Within harmonic transition-state theory on RPBE//rev-vdW-DF2, the reaction Si2H6* → SiH3SiH2* + H* on Ru(0001) precovered with 11.8 F per nm² (1.02 nm² cell) (remark: the barrier may be too high, as the path starts above the reactants' lowest state; any barrier to entering the layer is left out; an earlier saddle may be higher) is found to have a base-10 logarithm of the reaction probability per incident gas molecule at 300 °C, if not blocked by the layer of -9.5.
the reaction MoCp(CO)2(NO)* → Mo(CO)2(NO)* + (Cp)* on Mo(110) precovered with 9.1 CO per nm² (in-plane cell area 1.75 nm²) was studied in harmonic transition-state theory on r²SCAN+rVV10//rev-vdW-DF2 (remark: the same calculation in rev-vdW-DF2 missed its lab check on clean surfaces' barriers; a lower path may have been missed; any barrier to entering the layer is left out; only an estimate, as no saddle converged; may be too fast, as any rise to the separated fragments isn't counted), where its base-10 logarithm of the reaction probability per incident gas molecule at 300 °C, if not blocked by the layer equals 0.0.